Relaxed structures from a DFT study of Al on C's site at the Lomer edge dislocation in C (Fd-3m)

They can include metastable forms and reference structures, such as a clean host or a free molecule. Learned potentials proposed many of the starting structures, and made any amorphous part.

The defect in the dipole's cell (AlC559, net moment 1 μB), relaxed in r2SCAN:
560
Lattice="12.608 -12.6352 -1.2587 12.6073 12.6352 1.2585 0 0 10.0687" pbc="T T T"
C 12.615 -11.268 0.001
C 13.984 -10.379 0
C 11.479 -10.326 0.004
C 12.91 -7.664 0
C 15.445 -7.691 0
C 7.975 -7.567 0
C 10.436 -7.629 0
C 11.686 -6.757 0
C 14.189 -6.77 0
C 16.749 -6.79 0.001
C 6.722 -6.734 0
C 9.223 -6.739 0
C 5.482 -4.231 0
C 7.962 -4.231 0
C 10.396 -4.132 0
C 12.86 -4.069 0
C 15.406 -4.032 0
C 18.015 -4.005 0.015
C 20.645 -4.005 0.015
C 6.722 -3.433 0
C 4.312 -3.304 0
C 9.132 -3.304 0
C 11.552 -3.189 0
C 14.051 -3.145 0
C 16.63 -3.079 -0.001
C 22.029 -3.079 -0.001
C 5.923 -0.849 0
C 7.521 -0.849 0
C 0.993 -0.469 0
C 3.5 -0.545 0
C 9.944 -0.545 0
C 12.451 -0.469 0
C 14.971 -0.411 0.003
C 23.688 -0.411 0.003
C 17.502 -0.251 0.005
C 21.157 -0.251 0.005
C 19.33 -3.174 0.113
C 19.329 -2.092 1.245
C 17.72 -1.168 1.249
C 20.938 -1.168 1.249
C 12.473 -12.156 1.259
C 14.067 -9.484 1.259
C 11.566 -9.436 1.26
C 12.87 -8.559 1.259
C 15.412 -8.603 1.259
C 10.401 -8.499 1.259
C 6.722 -5.899 1.258
C 9.222 -5.893 1.258
C 11.685 -5.874 1.258
C 14.187 -5.862 1.258
C 16.745 -5.866 1.264
C 19.33 -5.864 1.263
C 5.469 -5.066 1.258
C 7.975 -5.066 1.258
C 10.433 -5.002 1.258
C 12.905 -4.966 1.258
C 15.44 -4.947 1.259
C 18.017 -4.935 1.27
C 6.722 -2.625 1.258
C 4.378 -2.438 1.258
C 9.066 -2.438 1.258
C 11.462 -2.296 1.259
C 13.966 -2.25 1.259
C 16.562 -2.18 1.258
C 22.098 -2.18 1.258
C 5.637 -1.676 1.258
C 7.807 -1.676 1.258
C 3.318 -1.433 1.258
C 10.126 -1.433 1.258
C 12.595 -1.357 1.259
C 15.12 -1.301 1.259
C 23.539 -1.302 1.259
C 5.169 1.187 1.258
C 8.275 1.187 1.258
C 2.537 1.311 1.259
C 10.906 1.311 1.259
C 13.437 1.367 1.26
C 15.9 1.453 1.264
C 22.759 1.453 1.264
C 18.241 1.68 1.258
C 20.418 1.68 1.258
C 6.722 2.071 1.258
C 3.976 2.183 1.258
C 9.467 2.183 1.258
C 12.068 2.257 1.259
C 14.573 2.309 1.263
C 16.978 2.444 1.26
C 21.681 2.444 1.26
C 19.329 2.628 1.258
C 5.426 4.898 1.259
C 8.018 4.898 1.259
C 10.606 4.944 1.259
C 13.141 4.971 1.259
C 15.615 5.006 1.259
C 18.076 5.068 1.259
C 6.722 5.834 1.26
C 9.302 5.846 1.26
C 11.862 5.865 1.258
C 14.365 5.879 1.258
C 16.828 5.896 1.259
C 15.655 8.503 1.258
C 10.646 8.603 1.259
C 13.191 8.566 1.259
C 14.499 9.446 1.258
C 12 9.49 1.258
C 12.612 -11.27 2.517
C 13.983 -10.379 2.517
C 11.476 -10.33 2.517
C 12.91 -7.663 2.517
C 15.444 -7.692 2.518
C 7.975 -7.567 2.517
C 10.436 -7.629 2.517
C 11.686 -6.757 2.517
C 14.189 -6.77 2.517
C 16.747 -6.791 2.52
C 6.722 -6.734 2.517
C 9.223 -6.739 2.517
C 5.482 -4.231 2.517
C 7.962 -4.231 2.517
C 10.397 -4.132 2.517
C 12.862 -4.069 2.517
C 15.407 -4.033 2.517
C 18.01 -3.977 2.517
C 20.649 -3.977 2.517
C 6.722 -3.433 2.517
C 4.311 -3.304 2.517
C 9.133 -3.304 2.517
C 11.554 -3.189 2.517
C 14.057 -3.146 2.517
C 16.64 -3.087 2.517
C 22.019 -3.087 2.517
C 19.33 -3.005 2.526
C 5.923 -0.849 2.517
C 7.521 -0.849 2.517
C 0.987 -0.47 2.517
C 3.498 -0.546 2.517
C 9.946 -0.546 2.517
C 12.457 -0.47 2.517
C 14.987 -0.419 2.518
C 23.672 -0.419 2.518
C 17.593 -0.306 2.516
C 21.066 -0.306 2.516
C 5 0.31 2.517
C 8.443 0.31 2.517
C 2.396 0.426 2.517
C 11.048 0.426 2.517
C 13.578 0.479 2.517
C 16.086 0.558 2.519
C 22.572 0.558 2.519
C 18.526 0.848 2.514
C 20.133 0.848 2.514
C 6.722 2.994 2.517
C 4.042 3.087 2.517
C 9.402 3.087 2.517
C 11.984 3.151 2.517
C 14.486 3.199 2.518
C 16.915 3.308 2.518
C 21.744 3.308 2.518
C 19.329 3.435 2.517
C 5.408 3.966 2.518
C 8.035 3.966 2.518
C 10.639 4.032 2.517
C 13.182 4.076 2.518
C 15.65 4.137 2.518
C 18.088 4.233 2.517
C 20.571 4.233 2.517
C 16.829 6.742 2.517
C 9.306 6.769 2.523
C 11.864 6.773 2.517
C 14.366 6.761 2.517
C 15.618 7.634 2.517
C 8.034 7.701 2.529
C 10.611 7.688 2.518
C 13.147 7.669 2.517
C 14.589 10.339 2.517
C 12.085 10.385 2.518
C 13.455 11.278 2.517
C 12.473 -12.156 3.774
C 14.067 -9.485 3.775
C 11.565 -9.437 3.774
C 12.869 -8.56 3.774
C 15.41 -8.605 3.775
C 10.401 -8.499 3.775
C 6.722 -5.899 3.775
C 9.222 -5.893 3.775
C 11.685 -5.874 3.775
C 14.188 -5.862 3.775
C 16.748 -5.858 3.775
C 19.33 -5.852 3.775
C 5.469 -5.066 3.775
C 7.975 -5.066 3.775
C 10.434 -5.002 3.775
C 12.905 -4.966 3.775
C 15.441 -4.946 3.775
C 18.03 -4.91 3.775
C 6.722 -2.625 3.775
C 4.377 -2.438 3.775
C 9.066 -2.438 3.775
C 11.464 -2.297 3.775
C 13.972 -2.252 3.775
C 16.575 -2.183 3.775
C 22.084 -2.183 3.775
C 19.33 -2.069 3.775
C 5.637 -1.675 3.775
C 7.807 -1.676 3.775
C 3.317 -1.433 3.775
C 10.127 -1.433 3.775
C 12.599 -1.358 3.775
C 15.13 -1.304 3.775
C 23.529 -1.304 3.775
C 17.763 -1.185 3.775
C 20.896 -1.185 3.775
C 5.168 1.187 3.775
C 8.275 1.187 3.775
C 2.536 1.311 3.775
C 10.907 1.311 3.775
C 13.439 1.366 3.775
C 15.912 1.442 3.775
C 22.747 1.442 3.775
C 18.242 1.675 3.775
C 20.417 1.675 3.775
C 6.721 2.07 3.776
C 3.975 2.183 3.775
C 9.468 2.183 3.775
C 12.069 2.256 3.775
C 14.576 2.305 3.775
C 16.981 2.441 3.775
C 21.678 2.441 3.775
C 19.329 2.624 3.775
C 5.425 4.898 3.777
C 8.018 4.898 3.777
C 10.608 4.943 3.777
C 13.141 4.972 3.775
C 15.615 5.006 3.775
C 18.076 5.069 3.775
C 6.722 5.837 3.778
C 9.304 5.845 3.778
C 11.862 5.865 3.776
C 14.365 5.879 3.775
C 16.828 5.896 3.775
C 15.654 8.503 3.775
C 10.645 8.602 3.776
C 13.189 8.566 3.776
C 14.497 9.446 3.776
C 11.994 9.489 3.776
C 12.615 -11.268 5.033
C 13.983 -10.379 5.033
C 11.479 -10.326 5.029
C 12.909 -7.664 5.033
C 15.443 -7.692 5.032
C 7.975 -7.567 5.033
C 10.436 -7.629 5.033
C 11.686 -6.757 5.034
C 14.188 -6.771 5.033
C 16.747 -6.791 5.031
C 6.722 -6.734 5.034
C 9.223 -6.74 5.034
C 5.482 -4.231 5.034
C 7.962 -4.231 5.034
C 10.397 -4.132 5.034
C 12.862 -4.07 5.034
C 15.407 -4.033 5.034
C 18.01 -3.977 5.033
C 20.649 -3.977 5.033
C 6.722 -3.433 5.034
C 4.311 -3.304 5.034
C 9.133 -3.304 5.034
C 11.554 -3.189 5.034
C 14.057 -3.147 5.034
C 16.64 -3.087 5.034
C 22.019 -3.087 5.034
C 19.33 -3.005 5.024
C 5.923 -0.849 5.034
C 7.521 -0.849 5.034
C 0.987 -0.47 5.034
C 3.498 -0.546 5.034
C 9.946 -0.546 5.034
C 12.457 -0.47 5.033
C 14.987 -0.419 5.033
C 23.672 -0.419 5.033
C 17.593 -0.306 5.034
C 21.066 -0.306 5.034
C 5 0.31 5.034
C 8.443 0.31 5.034
C 2.396 0.426 5.034
C 11.048 0.426 5.034
C 13.578 0.479 5.033
C 16.086 0.558 5.032
C 22.573 0.558 5.032
C 18.526 0.848 5.036
C 20.132 0.847 5.036
C 6.722 2.994 5.034
C 4.041 3.086 5.034
C 9.402 3.086 5.034
C 11.985 3.151 5.034
C 14.486 3.199 5.032
C 16.915 3.308 5.033
C 21.744 3.308 5.033
C 19.329 3.435 5.033
C 5.408 3.965 5.034
C 8.035 3.965 5.034
C 10.641 4.031 5.034
C 13.182 4.075 5.033
C 15.65 4.136 5.033
C 18.088 4.233 5.033
C 20.571 4.233 5.033
C 16.829 6.742 5.034
C 9.303 6.777 5.034
C 11.863 6.773 5.034
C 14.366 6.761 5.034
C 15.617 7.634 5.034
C 8.021 7.725 5.034
C 10.61 7.689 5.034
C 13.146 7.669 5.034
C 14.587 10.338 5.034
C 12.079 10.384 5.034
C 13.452 11.277 5.034
C 12.477 -12.156 6.291
C 14.067 -9.484 6.292
C 11.565 -9.436 6.292
C 12.87 -8.56 6.292
C 15.412 -8.603 6.292
C 10.402 -8.498 6.292
C 6.722 -5.899 6.292
C 9.222 -5.893 6.292
C 11.685 -5.874 6.292
C 14.187 -5.862 6.292
C 16.745 -5.866 6.286
C 19.33 -5.864 6.288
C 5.469 -5.066 6.292
C 7.975 -5.066 6.292
C 10.433 -5.002 6.292
C 12.904 -4.966 6.292
C 15.44 -4.947 6.291
C 18.017 -4.935 6.28
C 6.722 -2.625 6.292
C 4.378 -2.438 6.292
C 9.066 -2.438 6.292
C 11.462 -2.297 6.292
C 13.966 -2.251 6.292
C 16.561 -2.18 6.292
C 22.098 -2.18 6.293
C 19.331 -2.091 6.306
C 5.637 -1.676 6.292
C 7.807 -1.676 6.292
C 3.318 -1.433 6.292
C 10.126 -1.433 6.292
C 12.595 -1.357 6.292
C 15.12 -1.301 6.291
C 23.539 -1.302 6.291
C 17.719 -1.167 6.301
C 20.939 -1.168 6.301
C 5.169 1.187 6.292
C 8.275 1.187 6.292
C 2.537 1.311 6.292
C 10.906 1.311 6.292
C 13.437 1.367 6.291
C 15.9 1.453 6.286
C 22.759 1.453 6.286
C 18.241 1.68 6.293
C 20.417 1.68 6.293
C 6.721 2.07 6.292
C 3.975 2.183 6.292
C 9.468 2.182 6.292
C 12.068 2.256 6.292
C 14.573 2.309 6.288
C 16.977 2.445 6.291
C 21.681 2.444 6.291
C 19.329 2.628 6.292
C 5.425 4.898 6.291
C 8.018 4.898 6.291
C 10.608 4.943 6.291
C 13.142 4.971 6.292
C 15.615 5.006 6.292
C 18.076 5.068 6.292
C 6.722 5.837 6.29
C 9.304 5.845 6.29
C 11.863 5.864 6.292
C 14.365 5.878 6.292
C 16.828 5.896 6.292
C 15.654 8.503 6.292
C 10.645 8.602 6.292
C 13.189 8.566 6.292
C 14.497 9.446 6.292
C 11.994 9.489 6.292
C 19.33 -3.174 7.437
C 16.749 -6.79 7.55
C 18.014 -4.005 7.536
C 20.645 -4.005 7.536
C 14.971 -0.411 7.548
C 23.688 -0.411 7.548
C 17.501 -0.25 7.545
C 21.158 -0.25 7.545
C 13.574 0.479 7.55
C 16.069 0.575 7.535
C 22.59 0.575 7.535
C 9.306 6.769 7.545
C 8.034 7.701 7.539
C 12.615 -11.268 7.551
C 13.984 -10.379 7.551
C 11.478 -10.327 7.551
C 12.91 -7.664 7.551
C 15.445 -7.691 7.551
C 7.976 -7.567 7.551
C 10.437 -7.629 7.551
C 11.686 -6.757 7.551
C 14.189 -6.77 7.551
C 6.722 -6.734 7.551
C 9.223 -6.739 7.551
C 5.482 -4.231 7.551
C 7.962 -4.231 7.551
C 10.396 -4.132 7.551
C 12.86 -4.07 7.55
C 15.406 -4.032 7.55
C 6.722 -3.433 7.551
C 4.312 -3.304 7.551
C 9.132 -3.304 7.551
C 11.552 -3.189 7.551
C 14.051 -3.145 7.551
C 16.63 -3.078 7.551
C 22.029 -3.079 7.551
C 5.923 -0.849 7.551
C 7.521 -0.849 7.551
C 0.993 -0.469 7.551
C 3.5 -0.545 7.551
C 9.944 -0.545 7.551
C 12.451 -0.469 7.55
C 5 0.31 7.551
C 8.443 0.31 7.551
C 2.397 0.426 7.551
C 11.046 0.426 7.551
C 18.506 0.854 7.552
C 20.152 0.854 7.552
C 6.722 2.994 7.551
C 4.042 3.087 7.551
C 9.401 3.087 7.551
C 11.984 3.151 7.551
C 14.486 3.199 7.55
C 16.914 3.31 7.55
C 21.745 3.31 7.55
C 19.329 3.436 7.551
C 5.408 3.966 7.55
C 8.035 3.966 7.55
C 10.639 4.032 7.551
C 13.182 4.075 7.551
C 15.649 4.137 7.551
C 18.088 4.234 7.55
C 20.571 4.234 7.55
C 16.829 6.742 7.551
C 11.864 6.773 7.551
C 14.366 6.761 7.551
C 15.618 7.633 7.551
C 10.611 7.688 7.55
C 13.147 7.669 7.551
C 14.589 10.339 7.551
C 12.085 10.385 7.55
C 13.455 11.278 7.551
C 12.477 -12.156 8.811
C 14.068 -9.484 8.81
C 11.565 -9.436 8.811
C 12.87 -8.56 8.81
C 15.412 -8.603 8.81
C 10.402 -8.498 8.81
C 6.722 -5.899 8.81
C 9.222 -5.893 8.81
C 11.685 -5.874 8.81
C 14.188 -5.862 8.81
C 16.75 -5.861 8.81
C 19.33 -5.864 8.81
C 5.469 -5.066 8.81
C 7.975 -5.066 8.81
C 10.433 -5.002 8.81
C 12.905 -4.966 8.81
C 15.443 -4.945 8.81
C 18.03 -4.93 8.81
C 6.722 -2.625 8.81
C 4.379 -2.438 8.81
C 9.064 -2.439 8.81
C 11.457 -2.296 8.81
C 13.948 -2.247 8.81
C 16.508 -2.154 8.809
C 22.151 -2.154 8.81
Al 19.329 -1.821 8.809
C 5.637 -1.676 8.81
C 7.806 -1.676 8.81
C 3.32 -1.433 8.81
C 10.123 -1.433 8.81
C 12.588 -1.358 8.81
C 15.097 -1.306 8.81
C 23.562 -1.306 8.81
C 17.575 -1.076 8.809
C 21.084 -1.076 8.809
C 5.169 1.187 8.81
C 8.275 1.187 8.81
C 2.538 1.311 8.81
C 10.906 1.311 8.81
C 13.436 1.367 8.81
C 15.901 1.454 8.81
C 22.758 1.454 8.81
C 18.24 1.683 8.81
C 20.418 1.683 8.81
C 6.721 2.07 8.81
C 3.976 2.183 8.81
C 9.467 2.183 8.81
C 12.067 2.257 8.81
C 14.573 2.308 8.81
C 16.976 2.446 8.81
C 21.682 2.446 8.81
C 19.329 2.629 8.81
C 5.426 4.898 8.809
C 8.018 4.898 8.809
C 10.607 4.944 8.809
C 13.141 4.971 8.81
C 15.615 5.006 8.81
C 18.076 5.069 8.81
C 6.722 5.834 8.808
C 9.302 5.845 8.808
C 11.862 5.865 8.81
C 14.365 5.879 8.81
C 16.828 5.896 8.81
C 15.655 8.503 8.809
C 10.646 8.603 8.809
C 13.191 8.566 8.809
C 14.499 9.446 8.809
C 12 9.49 8.81
C 5.001 0.31 10.068
C 8.443 0.31 10.068
C 2.397 0.427 10.069
C 11.046 0.427 10.069
C 13.574 0.479 10.069
C 16.069 0.575 10.084
C 22.59 0.575 10.084
C 18.506 0.854 10.067
C 20.152 0.854 10.068
C 6.722 2.994 10.068
C 4.042 3.087 10.068
C 9.401 3.087 10.068
C 11.984 3.151 10.069
C 14.486 3.199 10.069
C 16.914 3.31 10.069
C 21.745 3.31 10.069
C 19.329 3.437 10.069
C 5.408 3.965 10.068
C 8.035 3.965 10.068
C 10.639 4.032 10.068
C 13.182 4.075 10.069
C 15.649 4.137 10.069
C 18.088 4.234 10.069
C 20.571 4.234 10.069
C 16.829 6.742 10.068
C 9.302 6.774 10.068
C 11.863 6.774 10.068
C 14.366 6.761 10.068
C 15.618 7.633 10.068
C 8.021 7.705 10.069
C 10.609 7.69 10.068
C 13.146 7.669 10.068
C 14.594 10.339 10.068
C 12.103 10.388 10.068
C 13.463 11.277 10.068
